Formula, Symmetry, Theory, Result
Ba3Br5Cl, "C2/c, monoclinic", r2SCAN+rVV10, nearest neighbours (Ba–Cl) 3.23 Å; nearest neighbours (Ba–Br) 3.26 Å
C6H13O3P, "P21/m, monoclinic", r2SCAN+rVV10, elastic constant (C44) 6.0 GPa; elastic constant (C55) 9.9 GPa; elastic constant (C66) 6.9 GPa; elastic constant (C15) -0.5 GPa; elastic constant (C25) 2.1 GPa; elastic constant (C35) -2.8 GPa